Computed values

SnAu<sub>4</sub>GeSb<sub>2</sub> (Cmmm, #65)
functional: DFT (PBEsol)
remark: doubtful
energy relative to the P2/m order: -2.476 meV/atom

gold gallium sulfide AuGaS<sub>2</sub> (I-42d, #122)
functional: PET-OMat-S+D3(BJ) (machine-learned potential)
formation energy: -0.42 eV/atom

hexagonal VB<sub>2</sub>, under biaxial strain of -1.6% in the (0001) plane
functional: DFT (r2SCAN)
remark: without LO-TO splitting
highest zone-center phonon: 1000 cm-1

HfTi4N5 (Immm), +1% uniaxial strain along [010]
functional: DFT (r2SCAN)
lattice constant a: 3.040 Å
lattice constant b: 4.351 Å
lattice constant c: 15.20 Å
density: 7.270 g/cm³
mean distance to the nearest neighbour: 2.129 Å
shortest distance from Ti to its first shell of neighbours: 2.108 Å

V2Mo (P63/mmc), on the lattice of Fe2Mo
functional: DFT-LDA
remark: doubtful: the average over energy may be far from the value at the Fermi level itself, and can even change the other way
density of states within about 0.4 eV of the Fermi level: 0.990 states/eV per atom

tin oxide SnO<sub>2</sub> (Ama2, #40)
functional: DD-RSH-CAM
onset of strong absorption (10 per μm): 6.392 eV
reflectance at 589 nm: 4.273 %
refractive index at 589 nm: 1.521
extinction coefficient at 589 nm: 0.000
refractive index at 193 nm: 1.941
extinction coefficient at 193 nm: 0.165
experiment: SnO2 (P42/mnm): refractive index = 2 (mean index)

BAl<sub>3</sub>PSb<sub>3</sub> (R3m, #160)
functional: DFT (r2SCAN)
theoretical band gap: 0.00 eV

PdGeSi (P4/nmm, #129)
functional: DFT-LDA
remark: doubtful: it includes the strain energy of another functional's geometry
formation energy: -0.18 eV/atom

intermetallic LaPdAl (Pnma, #62)
functional: DFT (PBEsol)
density of states within about 0.4 eV of the Fermi level: 0.524 states/eV per atom
shear modulus (Hill average): 26.82 GPa
Young's modulus (Hill average): 72.79 GPa
Poisson's ratio (Hill average): 0.357
longitudinal speed of sound in a polycrystal: 4.123 km/s
transverse speed of sound in a polycrystal: 1.944 km/s

SnPb<sub>4</sub>S<sub>3</sub>Se<sub>2</sub> (I4/mmm, #139), uniaxial strain ∥ [110]: -1%
functional: hybrid DFT (HSE06)
theoretical band gap: 0.45 eV

MoLiPO (Pmma, #51), under biaxial strain of -2.4% in the (100) plane
functional: DFT (r2SCAN)
lattice constant a: 5.926 Å
lattice constant b: 3.031 Å
lattice constant c: 6.133 Å
density: 4.519 g/cm³
mean distance to the nearest neighbour: 2.026 Å
shortest distance from P to its first shell of neighbours: 2.452 Å

trigonal AuPd2Te6 (#162)
functional: hybrid DFT (HSE06)
theoretical band gap: 0.00 eV

PdNi3GeSi3 (R3), +2% uniaxial strain along [11-20]
functional: DFT (r2SCAN)
lattice constant c: 8.153 Å
density: 7.356 g/cm³
mean distance to the nearest neighbour: 2.383 Å
shortest distance from Pd to its first shell of neighbours: 2.461 Å
longest distance from Pd to its first shell of neighbours: 2.923 Å
mean transverse strain: -0.785 %

copper bismuth oxide CuBi<sub>3</sub>O<sub>6</sub> (P2/m, #10)
functional: B3LYP
theoretical smallest direct gap: 1.921 eV

coesite (SiO2) (C2/c), -2.4% uniaxial strain along [001]
functional: DFT (r2SCAN)
hole mass (harmonic mean over directions): 3.289 m_e
energy relative to the unstrained cell: 3.002 meV/atom
uniaxial stress, positive in tension: -3.171 GPa

ZrGe (Pnma), -0.75% biaxial strain in the (001) plane
functional: CHGNet 0.3.0 (machine-learned potential)
energy relative to the unstrained cell: 0.858 meV/atom
mean in-plane stress, positive in tension: -1.024 GPa

P2TeSeS (C2/m)
functional: DFT-LDA
theoretical smallest direct gap: 0.509 eV

ordered In<sub>0.5</sub>Al<sub>0.5</sub>As (P3m1, #156)
functional: GW (G₀W₀@r2SCAN)
theoretical smallest direct gap: 1.536 eV

Nb2Pd3Pt3 (Pmmm)
functional: AM05
remark: doubtful: it includes the strain energy of another functional's geometry
formation energy: -0.58 eV/atom

manganese silicide Mn<sub>3</sub>Si (Fm-3m, #225), under biaxial strain of +0.5% in the (001) plane
functional: PBEsol+DMFT
largest lasting moment of a d shell in the paramagnet: 2.222 μB
largest instantaneous moment of a d shell: 2.699 μB

intermetallic Rh<sub>3</sub>AgCu<sub>2</sub>Al<sub>2</sub> (Pmmm, #47), uniaxial strain ∥ [010]: +0.8%
functional: AM05
theoretical band gap: 0.00 eV

C15 Co<sub>2</sub>Zr, under biaxial strain of +1.5% in the (001) plane
functional: DFT (PBEsol)
remark: without LO-TO splitting
highest zone-center phonon: 301 cm-1

intermetallic CaZnGa<sub>3</sub> (I-4m2, #119)
functional: hybrid DFT (HSE06)
remark: without LO-TO splitting
highest zone-center phonon: 246 cm-1

MgYAg2 (P4/mmm)
functional: DFT (r2SCAN)
lattice constant a: 3.476 Å
lattice constant c: 6.984 Å
density: 6.474 g/cm³
mean distance to the nearest neighbour: 2.968 Å

AuMn<sub>3</sub>N (P-4m2), biaxially strained by +1.5% in the (110) plane
functional: DFT (PBEsol)
volume: 11.9 Å³/atom

Sc5Ge3 (P63/mcm), -3% biaxial strain in the (0001) plane
functional: r2SCAN+SOC
energy relative to the unstrained cell: 29.78 meV/atom
mean in-plane stress, positive in tension: -8.329 GPa

copper zinc lead sulfide Cu<sub>2</sub>ZnPbS<sub>4</sub> (Ama2, #40)
functional: PET-MAD-S 1.6 (machine-learned potential)
volume: 20.5 Å³/atom

tantalum chromium aluminum carbide TaCr<sub>3</sub>Al<sub>2</sub>C<sub>2</sub> (P3m1, #156)
functional: hybrid DFT (HSE06)
theoretical band gap: 0.00 eV

platinum silicide PtSi<sub>2</sub> (C2/m, #12)
functional: DFT-LDA
density of states within about 0.2 eV of the Fermi level: 0.202 states/eV per atom

Zr3NbCN2 (Imm2)
functional: PET-OMat-S (machine-learned potential)
bulk modulus: 202 GPa

milotaite (PdSbSe)
functional: rSCAN
theoretical band gap: 0.00 eV
experiment: PdSbSe (phase not stated): band gap = 0 eV (a metal, no gap)

ordered Sc<sub>2</sub>Te<sub>0.5</sub>Se<sub>2.5</sub> (C2, #5)
functional: GAM
volume: 26.5 Å³/atom